Calculations on B1 AgBr with r²SCAN yield a formation energy from the elements of -0.46 eV/atom. In experiments on it, the formation enthalpy is -100.4 kJ/mol (298.15 K). With r²SCAN, we obtain for tetragonal gadolinium aluminum silicide (GdAlSi) [I4₁md] a formation energy from the elements of -0.66 eV/atom. With GGA-PBE, we obtain for tetragonal Sc₃Zr intermetallic [I4/mmm] a formation energy from the elements of 0.03 eV/atom. With r2SCAN+rVV10, we obtain for trigonal cesium palladium platinum carbide (Cs₄PdPtC₄) [P3̄m1] a formation energy from the elements of -0.10 eV/atom. With GGA-PBE, we obtain for hexagonal sodium aluminum silicide (NaAlSi) [P6₃/mmc] a formation energy from the elements of 0.00 eV/atom. Calculations on tetragonal lithium cobalt silicide (LiCo₂Si₂) [I4/mmm] with r²SCAN yield a formation energy from the elements of -0.27 eV/atom. With r²SCAN, we obtain for orthorhombic ZrAu₃ intermetallic [Pmmn] a formation energy from the elements of -0.55 eV/atom. With r2SCANh, we obtain for Na2Ba4V2O9(O2) [P-1] a formation energy from the elements of -2.70 eV/atom. Calculations on monoclinic K₆CuAsO₂ [C2/m] with r2SCAN+rVV10 yield a formation energy from the elements of -0.91 eV/atom. Calculations on calcite CaCO₃ [R3̄c] with r2SCAN+rVV10 yield a formation energy from the elements of -2.47 eV/atom. In the lab, it shows a formation enthalpy of -1206.9 kJ/mol (298 K). Calculations on Ruddlesden-Popper SrSm₂Al₂O₇ with r²SCAN yield a formation energy from the elements of -3.54 eV/atom. Calculations on monoclinic sodium lutetium oxide (NaLuO₂) [C2/m] with r²SCAN yield a formation energy from the elements of -3.06 eV/atom. Calculations on MnCo5Ge2 [P4/mmm] with r²SCAN yield a formation energy from the elements of -0.15 eV/atom. Calculations on orthorhombic KThPt₂ intermetallic [Pmmn] with r²SCAN yield a formation energy from the elements of -0.84 eV/atom. With r2SCAN+rVV10, we obtain for monoclinic PbTeI₂ [P2₁/m] a formation energy from the elements of -0.43 eV/atom. Calculations on NdNiRuSb2 [P4/nmm] with r²SCAN yield a formation energy from the elements of -0.65 eV/atom. With r²SCAN, we obtain for tetragonal RbAl(OH)₄ [I4̄] a formation energy from the elements of -1.75 eV/atom. Calculations on orthorhombic nickel thorium nitride (NiThN₂) [Cmcm] with r²SCAN yield a formation energy from the elements of -1.04 eV/atom. With r2SCAN+rVV10, we obtain for Ruddlesden-Popper Ba₂ZrO₄ [I4/mmm] a formation energy from the elements of -3.45 eV/atom. Calculations on scheelite SrWO₄ with r²SCAN yield a formation energy from the elements of -2.89 eV/atom. In the lab, it shows a formation enthalpy of -1639.7 kJ/mol, or -2.8324 eV/atom (tetragonal, 298 K). With r²SCAN, we obtain for tetragonal ScFe₄Al₈ intermetallic [I4/mmm] a formation energy from the elements of -0.37 eV/atom. With r²SCAN, we obtain for hexagonal KLiSO₄ a formation energy from the elements of -2.05 eV/atom. With r²SCAN, we obtain for orthorhombic Ni₂Cu₅Zn₄ intermetallic [Immm] a formation energy from the elements of -0.13 eV/atom. Calculations on spinel ZnCo₂O₄ with r2SCAN+U yield a formation energy from the elements of -1.44 eV/atom. With r²SCAN, we obtain for tetragonal samarium ruthenium silicide (SmRuSi) [P4/nmm] a formation energy from the elements of -0.85 eV/atom. With rev-vdW-DF2, we obtain for rhombohedral SmSI [R3̄m] a formation energy from the elements of -1.86 eV/atom. Calculations on cubic thorium nickel antimonide (ThNiSb) [F4̄3m] with r²SCAN yield a formation energy from the elements of -0.78 eV/atom. Calculations on trigonal Co₂NiGa₃ intermetallic [P3̄m1] with r²SCAN yield a formation energy from the elements of -0.25 eV/atom. With r2SCAN+rVV10, we obtain for monoclinic lead thorium fluoride (PbThF₆) [P2₁/m] a formation energy from the elements of -3.80 eV/atom. With GGA-PBEsol, we obtain for triclinic LiSi₁₁BO₂₄ [P1] a formation energy from the elements of -2.77 eV/atom. Calculations on rhombohedral Ag₂Sb₂O₇ [R3̄m] with r²SCAN yield a formation energy from the elements of -1.03 eV/atom. With r²SCAN, we obtain for Sm2Bi4O9 [Ibam] (no spin) a formation energy from the elements of -2.11 eV/atom.